{"formula": "bare Re(0001)", "case": "ordered monolayer of the carboxylic acid C5H10O2 (R-COOH → RCOO* + ½ H2, R = butyl), 4.36 molecules per nm², 2 per cell", "xc": "BEEF-vdW on rev-vdW-DF2 geometries", "remark": "not checked against measurements", "per-molecule reaction energy ΔEr (from the uncoated surface and gaseous reactant, ΔEr < 0 favorable) [eV]": -1.37, "Φ_bare [eV]": 5.23}
{"formula": "wurtzite aluminum nitride", "case": "Pt incorporated on the Al sublattice, charge -2, spin 1/2, about C1 symmetry, nucleus: Pt with 3 N at 2.06 to 2.18 Å, part of the defect and with the most spin", "xc": "PBEsol on HSE06 geometries", "remark": "transition-metal guests' couplings missed their lab check; much of the isotropic part may be the PAW potential's error; the orbital term is left out, and may be large", "isotropic ¹⁹⁵Pt hyperfine coupling constant A_iso [MHz]": -617}
{"formula": "CF2 on m-ZrO2(-111) bearing 2.3 singly coordinated OH, 2.3 bridging OH and 2.3 molecular H2O per nm²", "case": "intact molecule, surface coverage 0.75 nm^-2", "xc": "r²SCAN+rVV10", "remark": "not checked against measurements; at best metastable, as a reacted form is lower in r2SCAN+rVV10; a bond of the surface opens", "E_slab+ads − E_slab − E_ads,free [eV]": -1.81}
{"formula": "α-cristobalite SiO2(101) with 4.9 single silanols per nm²", "case": "gain peak (mostly the rock of CH3 bonded to N; the higher in wavenumber of 2 such) in the infrared difference spectrum (after less before, reacting groups only, field normal to the surface, 20 cm-1 line width) of the step O-SiMe3* + Sn(NMe2)4 → O-Sn(NMe2)3* + SiMe3(NMe2) (earlier: SiMe3(NMe2) binds at O-H and loses NMe2 as HNMe2), 1.6 nm² cell", "xc": "r²SCAN+rVV10", "remark": "not checked against measurements; the product may have lower forms", "per-cell gain in infrared absorption intensity, given as that of one equally tall line [km/mol]": 24}